Simulation summary

Calculations on an O atom (bonded to 3 Ga; 3.66 Å from the defect) at an O vacancy (charge +2; the missing O was bonded to 3 Ga; nearest metals Ga at 2.2 Å, Ga at 2.3 Å, Ga at 2.4 Å, Ga at 2.9 Å and Ga at 3.3 Å) in amorphous Ga-Zn-O with Ga:Zn = 5:1 with LAK on r2SCAN geometries (remark: such values missed their lab check; a learned potential made the glass) yield a C_Q (e²qQ/h) of ¹⁷O of 5.64 MHz.

With LAK on r2SCAN geometries, we obtain for an O atom (bonded to 2 Ga and 1 Zn at 1.83 to 1.92 Å) in amorphous Ga-Zn-O with Ga:Zn = 2:1 (defect-free quenched configuration #4) (remark: such values missed their lab check; a learned potential made the glass) a C_Q (e²qQ/h) of ¹⁷O of 2.82 MHz.

With DFT (r2SCAN), we obtain for an In atom (with a share of the trapped electrons; neighbours O at 2.16, 2.19, 2.20 and 2.30 Å; nearest metal In at 2.77 Å; 4.82 Å from the defect) at interstitial H (charge -1; as a hydroxyl; nearest metals In at 2.4 Å, In at 2.5 Å, In at 2.5 Å, In at 2.6 Å and Ga at 3.0 Å) in amorphous In-Ga-O with In:Ga = 2:1 (remark: not checked against measurements; a learned potential made the glass; metals trap two of the electrons, and in HSE06 such forms are almost never as stable as charge +1; includes a lasting rearrangement of the glass; without the cell's charged background, about 0.2 eV higher per unit of positive charge; with the core hole its sign may differ) an In 1s XPS binding energy shift (initial-state approximation) referenced to the mean of all In sites in the defect-free film of 0.40 eV and an initial-state chemical shift of the In 1s XPS binding energy from the same atom's defect-free value of 0.46 eV.

With PBE0-D3(BJ)/SMD//B3LYP-D4, we obtain for the aqueous oxidation of the Si-Si bond of SiH2(NH2)-SiH3 (a cluster model of silicon-rich nitride) by peracetic acid (3 extra explicit H2O, [etchant] = 1 M, multistep oxidation pathway) (remark: this method missed its lab check; no saddle was found, so a constrained structure stands in for it) a ΔG of TS1 for Si-O bond formation at 25 °C with respect to the separate reactants of 22.3 kJ mol⁻¹.

With PW6B95-D3(BJ)//ωB97X-D3(BJ), we obtain for the reactant complex of the gas-phase abstraction Ta((CH3)3CN)(N(CH3)2)3 + OH → Ta((CH3)3CN)(CH3NCH2)(N(CH3)2)2 + H2O (doublet state) (remark: not checked against measurements) an enthalpy at 298 K with respect to the infinitely separated reactants of -210.9 kJ mol⁻¹.

With harmonic transition-state theory on RPBE//rev-vdW-DF2, we obtain for the reaction HfCp2Cl2* + SiH3* → HfCp2Cl* + SiH3Cl* on Si-terminated HfSi(210) (axes b < c < a) (remark: only an estimate, as no saddle converged) a base-10 logarithm of the per-site forward rate constant in s⁻¹ at 200 °C and unit coverages of -4.5, a base-10 logarithm of the per-site forward rate constant in s⁻¹ at 300 °C and unit coverages of -1.7, a base-10 logarithm of the per-site forward rate constant in s⁻¹ at 400 °C and unit coverages of 0.4 and a log10 of the site-normalized backward rate constant in s⁻¹ at unit coverages, 300 °C of 5.8.

With ωB97M-V/SMD//B3LYP-D4, we obtain for the wet-etch step in which H3PO4 in water breaks the Ge-O bond of Ge(OH)3-OSiH3 (cluster model of the oxide formed on SiGe) (4 additional explicit water molecules, 1 M etchant, associative mechanism) (remark: this method missed its lab check) a ΔG(separated reactants → reactant complex) at 25 °C of 29.4 kJ mol⁻¹, a ΔG of TS1 for Ge-O bond formation at 25 °C with respect to the separate reactants of 41.7 kJ mol⁻¹, a free energy of intermediate 1 (adduct) at 25 °C with respect to the separated reactants of 24.4 kJ mol⁻¹, a Gibbs free energy of the second transition state (H transfer) relative to the separated reactants at 25 °C of 43.4 kJ mol⁻¹, a relative Gibbs energy of the adduct INT2 (25 °C, separated reactants as zero) of 42.8 kJ mol⁻¹ and a free energy at 25 °C of the third activated complex (cleavage of the Ge-O bond) with the separated reactants taken as zero of 49.3 kJ mol⁻¹.

With PBEsol (partly with r2SCAN force constants) + T-matrix and Boltzmann transport, we obtain for a substitutional Mn impurity at the Ga site (Mn_Ga) in β-Ga2O3 (space group #12) (octahedrally coordinated Ga site, +1 charge state, spin with 3 unpaired electrons, without carrier scattering, 1e20 cm⁻³ defects) (remark: the same calculation in r2SCAN missed its lab check on dopants that give free carriers; the defect's scattering is probably a little low; leaves out scattering by the defect's spin or reorientation; the longest shear waves are probably too slow) a ⟨τ_ph-def⁻¹⟩ at 1 THz of 0.085 ns⁻¹.

With harmonic transition-state theory on rev-vdW-DF2, we obtain for the decomposition of SiHCl3* into SiCl3* and H* over Si-terminated C54 TiSi2(111) with C6H6 preadsorbed at 1.7 × 10¹⁴ cm⁻² (A = 1.82 nm²) (remark: this method missed its lab check on clean surfaces' barriers; any barrier to entering the layer is left out; no saddle, as the path falls straight to the products; may be too fast, as any rise to the separated fragments isn't counted) a log10 of the reactive sticking probability at 300 °C, assuming no blocking by the layer of -0.1.

With PBEsol on r2SCAN+rVV10 geometries, we obtain for a free-standing (111) slab of monoclinic (P21/c) ZrO2 with 6 cation layers (no adsorbates, 1 Ge_Zr per 49 Å² supercell, dopants in the outermost cation plane) (remark: the same calculation in r2SCAN+rVV10 missed its lab check; includes a lasting rearrangement of the host) a segregation energy of germanium relative to the middle of the film, negative if favourable of -0.774 eV per Ge.

Calculations on the etch step *SnF2 + HCl(g) → *SnF2-Cl + H (on 1 O) (HCl splitting its H-Cl bond) on rutile SnO2(110) covered by 4.7 terminal F and 4.7 bridging F atoms per nm² (initial Sn coordination: O at 2.02, O at 2.02, O at 2.03, O at 2.03, F at 2.08, F at 2.08 Å, lateral cell area 1.29 nm²) with r2SCAN+rVV10 (remark: not checked against measurements; sensitive to the slab's thickness) yield a product energy minus the sum of the isolated reactant energies of 0.94 eV.

With HSE06 on r2SCAN geometries, we obtain for the recoil ejection of SiBr from the surface of clean Si(100)-p(2×2) (buckled dimers) + 1.7 HBr/nm² (whole SiBr group kicked along the outward surface normal, 3 Si–Si bonds to the surface, group's Si atom 2.08 Å below the topmost atom, 1.18 nm² cell, 0 K) (remark: the same calculation in r2SCAN missed its lab check on differences between elements' cohesive energies) an unrelaxed removal energy of neutral SiBr (all atoms fixed) of 6.42 eV.